DFT results

DFT-r2SCAN run on RbNaMg2P2 (P4mm) finished: lowest zone-centre optic mode frequency (negative when imaginary) = 83.24 cm⁻¹, average high-frequency dielectric constant = 5.655, direction-averaged n(0) = 2.378
PET-OMAD-S (machine-learned potential) run on rhombohedral SrZrO3 (strontium zirconate) (R3c, no. 161) finished: lowest zone-centre optic mode frequency (negative when imaginary) = -30.80 cm⁻¹
SevenNet-0 (machine-learned potential) run on tetragonal MnRh2Al3 (P4/mmm, no. 123), (001) plane strained biaxially by +1.5% finished: lowest zone-centre optic mode frequency (negative when imaginary) = 102.4 cm⁻¹
EAM (force field) run on MgPd3Co2 (P-3m1) finished: lowest zone-centre optic mode frequency (negative when imaginary) = 52.43 cm⁻¹